Computed values

1. Hg3AsS4Cl (P6_3mc): LDA formation energy -0.30 eV per atom